First-principles data

CoRu3 (P4/mmm) by PBEsol+DMFT => largest lasting magnetic moment of any d shell in the paramagnetic regime 0.411 μ_B, largest instantaneous d-shell moment m_inst 1.591 μ_B, ratio of the quasiparticle effective mass to the band mass 1.411
tetragonal BVO4 (I-4, #82) by PBEsol+DMFT => largest lasting magnetic moment of any d shell in the paramagnetic regime 0.000 μ_B, largest instantaneous d-shell moment m_inst 1.481 μ_B